Simulation summary

formula, system, method, remark, complex binding energy for (Ba_Hf–Zr_Hf)^1+ formed from Ba_Hf^1+ + Zr_Hf^0 (energy released on pairing) [eV]
m-HfO2, nearest-neighbor Ba_Hf–Zr_Hf pair, r2SCAN, the host may rearrange around Ba_Hf–Zr_Hf(+1); a lower state of Ba_Hf–Zr_Hf(+1) may be missing; the host may rearrange around Ba_Hf(+1); a lower state of Ba_Hf(+1) may be missing, -0.03